First-principles data

formula  space group  case  theory  result
SrCuAs (11-20) surface  P-6m2  slab thickness = 6.2 Å  PBEsol  density of states N(E) averaged over approximately E_F ± 0.2 eV 0.138 states/eV per atom
CrAl4  -  (101) film, about 12 Å thick ({215} on the underlying tetragonal axes), with In for the outermost Al  rMS-RPBEl  density of states N(E) averaged over approximately E_F ± 0.2 eV 0.485 states/eV per atom; spin polarisation of the electronic states near the Fermi level -13.13 %; maximum local spin moment 2.909 μB
LaGaSe₂  Cmcm  -  HSE06  density of states N(E) averaged over approximately E_F ± 0.2 eV 0.091 states/eV per atom
CaZn₂Si₂ (1 0 0) surface  I4/mmm  slab thickness = 6.3 Å  r2SCAN  density of states N(E) averaged over approximately E_F ± 0.2 eV 0.419 states/eV per atom
RuRh₂Pd (11-20) surface  R-3m  slab thickness = 4.0 Å  HSE12  density of states N(E) averaged over approximately E_F ± 0.2 eV 0.560 states/eV per atom
Nb₅In (1 1 0) surface  P4/mmm  slab thickness = 9.6 Å  r2SCAN  density of states N(E) averaged over approximately E_F ± 0.2 eV 1.092 states/eV per atom
calcium iridate (0001) surface  R-3  slab thickness = 19.4 Å  optB88-vdW  density of states N(E) averaged over approximately E_F ± 0.2 eV 0.557 states/eV per atom; spin polarisation of the electronic states near the Fermi level -46.97 %; maximum local spin moment 0.621 μB
B1 plutonium monoantimonide (1 1 0) surface  -  slab thickness = 10.9 Å  PBEsol  density of states N(E) averaged over approximately E_F ± 0.2 eV 4.858 states/eV per atom; spin polarisation of the electronic states near the Fermi level 95.02 %; maximum local spin moment 5.275 μB